Simulation summary

[PBEsol+SOC] OsO2Cl2, iodine dopant on a chlorine site in a sheet, 1 in 8 (remark: doubtful): electronic density of states near the Fermi level (within about 0.4 eV) = 0.664 states/eV per atom, total magnetic moment per cell = 0.000 μB, maximum atom-resolved spin moment = 0.000 μB
[r2SCAN+rVV10] hexagonal NbMoAlC (P6_3mc), titanium dopant on a molybdenum site, 1 in 8: electronic density of states near the Fermi level (within about 0.4 eV) = 0.405 states/eV per atom
[DFT (PBEsol)] HfPt4In (P21/m), neutral In-on-Hf antisite, 24-atom cell: electronic density of states near the Fermi level (within about 0.4 eV) = 0.454 states/eV per atom
[hybrid DFT (HSE06)] tetragonal V2Rh9Al (P4/mmm), neutral missing vanadium atom, 48-atom cell: electronic density of states near the Fermi level (within about 0.4 eV) = 0.571 states/eV per atom
[hybrid DFT (HSE06)] monoclinic Sc8FeCu2 (C2/m): electronic density of states near the Fermi level (within about 0.4 eV) = 0.405 states/eV per atom
[SCAN+rVV10] TiNb4WC4 (P-1), neutral Nb vacancy (site 2 of 2), 30-atom cell: electronic density of states near the Fermi level (within about 0.4 eV) = 0.373 states/eV per atom
[r2SCAN+D3(BJ)] trigonal SnPt3SSe7 (P3m1), neutral oxygen at an interstitial site, 48-atom cell: electronic density of states near the Fermi level (within about 0.4 eV) = 0.114 states/eV per atom
[HISS] rhombohedral Sc2Fe3Ir (R-3m), neutral iron antisite on the scandium site, 24-atom cell: electronic density of states near the Fermi level (within about 0.4 eV) = 0.275 states/eV per atom, electron spin polarization in an energy window around E_F = -0.62 %, total magnetic moment per cell = 33.66 μB, maximum atom-resolved spin moment = 3.411 μB